Task: estimate the SevenNet-l3i5 (machine-learned potential) result for tetragonal Mg-Sm-Y compound MgSm3Y2 (P4/mmm, tetragonal).
Answer: energy of formation 0.0 eV per atom

Task: estimate the HSE06 hybrid DFT result for tetragonal Ba-Rh-Ir-Ga compound BaRhIrGa2 (I-4m2, tetragonal) (remark: doubtful: it includes the strain energy of another functional's geometry).
Answer: energy of formation -0.7 eV per atom

Task: estimate the r2SCAN meta-GGA result for SbAsN6 (R3).
Answer: energy of formation 1.1 eV per atom

Task: estimate the r2SCAN meta-GGA result for Pd5Ge (C2/m).
Answer: energy of formation -0.3 eV per atom

Q: What does r2SCAN meta-GGA give for monoclinic RbTaSCl4 (C2, monoclinic)?
A: The energy of formation is -1.7 eV per atom.

Task: estimate the HSE06 hybrid DFT result for rhombohedral Ga2Al3PSb4 (R3m, rhombohedral).
Answer: energy of formation -0.3 eV per atom

Task: estimate the rev-vdW-DF2 result for tetragonal Lu-Pd-Ag compound Lu2PdAg (P4/mmm, tetragonal).
Answer: energy of formation -0.6 eV per atom

Task: estimate the r2SCAN meta-GGA result for hexagonal Hf4C2AsTe (P-6m2, hexagonal).
Answer: energy of formation -1.1 eV per atom

Q: What does rVV10 give for monoclinic W2O2ClF5 (C2/m, monoclinic)?
A: The energy of formation is -2.3 eV per atom.

Q: What does DFT (PBEsol) give for tetragonal ordered Cd0.75Hg0.25Se (I-42m, tetragonal)?
A: The energy of formation is -0.5 eV per atom.

Task: estimate the AM05 result for monoclinic hafnium titanium tungsten silicide (HfTiWSi6) (P2, monoclinic).
Answer: energy of formation -0.6 eV per atom

Q: What does DFT (PBEsol) give for monoclinic magnesium zinc cadmium telluride (MgZn5CdTe7) (Cm, monoclinic)?
A: The energy of formation is -0.4 eV per atom.